Calculated properties

* V3GaN in Cmcm: DFT-r2SCAN shear modulus 95 GPa, Young's modulus 236 GPa
* KBiW2O8 (potassium bismuth tungstate) in C2/c: DFT-HSE06 calculated least direct gap 4.09 eV, calculated band gap with spin-orbit coupling 3.62 eV, density 7.42 g/cm³, energy above competing phases -8 meV/atom [experiment: density 7.51 g/cm³ (single crystal, calculated from the unit cell, X-ray density)]